Q: What does HSE06+D3(BJ) give for PtSSe (R-3m)?
A: The computed widest gap in the density of states around E_F is 0.238 eV and the computed electronic gap between occupied and empty levels is 0.238 eV.

Q: What does HSE06 give for inverse perovskite Ba₃SiO (001) (t_film = 3.7 Å)?
A: The ionisation energy is 2.17 eV.

Task: estimate the PBEsol result for Sr4Cu4ScAl3N4 (I4mm).
Answer: enthalpy of formation -0.52 eV/atom

Q: What does r²SCAN+D3(BJ)-ATM+SOC give for Li substituting for Mg in Ca4MgAu (F-43m) (1 in 4)?
A: The average DOS within approximately ±0.4 eV of the Fermi level is 0.842 states/eV per atom.

Task: estimate the r²SCAN+D4 result for CaBe₂N₂ (I4/mcm).
Answer: computed E_g^dir 3.051 eV

Q: What does PBEsol give for substitutional Sb on the Te site (Sb_{Te}) in Hg₂STe (P-4m2) (1 of 8 replaced)?
A: The substitution energy is 0.89 eV.

Q: What does PBEsol give for CaCoNiGe₂ (100) (I-4m2) (t_film = 7.9 Å)?
A: The net magnetization is 0.00 μ_B/atom.

Task: estimate the HSE06 result for Hg₃SSe₂ (010) (Cc) (t_film = 6.4 Å).
Answer: ionisation energy 5.81 eV